When TeSe3O (P1) (+4.5% uniaxial strain along [010], other dimensions held) is calculated with mTASK (remark: doubtful), the electron effective mass is 0.64 m_e.